Crystal & Space group & Functional & DOS within ~0.2 eV of E$_{F}$ [states/eV per atom] \\
\hline
CuZr & Cm & DFT (r2SCAN) & 0.890 \\